[MACE-MPA-0 (machine-learned potential)] Al2AuNi3Ti2 [P-4m2] (remark: without LO-TO splitting): highest optical phonon frequency at Γ = 295 cm-1
[evGW0@r²SCAN] AuLaO2S [P21]: theoretical Eg = 3.11 eV
[BEEF-vdW] Pt2CuLi [Fm-3m], on the lattice of Pt2CuZn: electronic DOS in a window of about ±0.2 eV centered on the Fermi energy = 0.723 states/eV per atom, average vF = 3.531 10⁵ m/s
[hybrid DFT (HSE06)] F6SrTh [Fm-3m] (remark: without LO-TO splitting): highest optical phonon frequency at Γ = 560 cm-1
[hybrid DFT (HSE06)] B2Eu [I4/mmm], at the lattice parameters of EuC2: total magnetic moment per atom = 2.31 μ_B/atom
[MACE-MPA-0+D3(BJ) (machine-learned potential)] AsGa3InSb3 [Pm]: longitudinal wave velocity of the polycrystalline aggregate = 4.016 km s⁻¹, speed of sound (shear waves, polycrystal) = 2.166 km s⁻¹, θD from the mean sound velocity = 235.4 K
[DFT (PBEsol)] Ga3InSb4 [Cm]: bulk modulus B0 = 49 GPa
[HISS] BHfInTi2 [P4/mmm]: lowest q = 0 optical phonon frequency ν_opt (minus sign if imaginary) = 116.0 cm-1